First-principles data

## tetragonal Ti₅Ag₄ (space group P4/nmm), (110) surface
learned potential, on a structure that it relaxed and DFT didn't results
ΔE_Cl* (MLFF energy and relaxation, not DFT-relaxed): -2.69 eV